PBEsol on r²SCAN geometries gives a-SiOₓ with x = 1.75 and one extra Zn atom (mean of per-cell minimum-energy sites) (remark: not checked against measurements; the glass is a bond-switching model) a transition level above valence band (+2/0) of 0.88 eV.
HSE06 predicts that a Zr dopant on an Al site in aluminum nitride (spin state with total moment 1 μB for defect charge 0 and 2 μB for defect charge -1) has a transition level above valence band (0/-1) of 5.23 eV and a transition level below conduction band (0/-1) of 0.36 eV.